First-principles data

At the r²SCAN on r²SCAN+rVV10 geometries level, a surface Sn atom (bonded to 5 O, and to O of the adsorbate; 1.4 Å below the adsorbate-free surface's top heavy atom) beside the adsorbed product of the step MoO2Cl2 → MoO2Cl* + Cl* on pristine (110) facet of rutile-type SnO$_2$ (coverage 0.78 per nm²) (remark: the product may have lower forms) shows a ground-state Bader charge of Sn of 2.55 e and a Bader charge on core-ionised Sn, counting the hole's positive charge of 2.85 e.
According to CCSD(T)//PBE0-D3(BJ), the gas-phase reaction GaH2(tBu) → GaH + isobutane (remark: not checked against measurements) has a reaction enthalpy at 298 K of 29.4 kJ mol⁻¹.
According to a collision-limit estimate on ωB97M-V//PBE0-D3(BJ), the gas-phase reaction [Ti(NHMe)4]2 → 2 Ti(NHMe)4 (remark: not checked against measurements; at the collision or kT/h limit) has an upper-limit estimate of log10(k$_∞$ / s⁻¹) at T = 300 °C of 13.1 and an upper-limit estimate of log10(k$_∞$ / s⁻¹) at T = 400 °C of 13.1.
According to LAK on r²SCAN geometries, an O atom (bonded to 3 In and 1 Zn at 2.01 to 2.20 Å) in amorphous In-Ga-Zn oxide (In:Ga:Zn = 3:2:1) (defect-free, quenched sample 1) (remark: such values missed their lab check; a learned potential made the glass) has a ¹⁷O quadrupole coupling C_Q (eQV_zz/h) of 2.78 MHz.
According to PBEsol (partly with r²SCAN force constants) + T-matrix, Sc on Al's site in alpha-Al2O3 (R-3c) (neutral) (remark: not checked against measurements) has a frequency of resonant phonon scattering of 6.0 THz.
According to rev-vdW-DF2, RuCp2 adsorbed on Al-terminated RuAl(100) (remark: this method missed its lab check) has an E$_{ads}$ (negative if bound) of -0.56 eV and a formation energy with Ru(s), CH$_4$(g) and H$_2$(g) as reference states of 11.40 eV.
According to r²SCAN + T-matrix and Boltzmann transport, Mg$_{Ga}$ in zinc indium gallium oxide (ZnInGaO$_4$) (R3m) (ordered model, charge -1, no free-carrier scattering, 1e20 defects/cm³, averaged over directions) (remark: this method missed its lab check on dopants that give free carriers; the defect's scattering is probably a little low; the real, disordered material conducts heat much less well) has a 200 K lattice thermal conductivity of 40.8 W/m·K, a 400 K lattice thermal conductivity of 16.7 W/m·K and a 600 K lattice thermal conductivity of 10.6 W/m·K.
At the r²SCAN+rVV10//rev-vdW-DF2 level, the reaction HCOOH* → HCO* + OH* on Ru(0001) precovered with 1.3 (EtCp) per nm² (1.59 nm² cell) (remark: the same calculation in rev-vdW-DF2 missed its lab check on clean surfaces' barriers) shows an activation energy from the adsorbed reactant of 0.14 eV.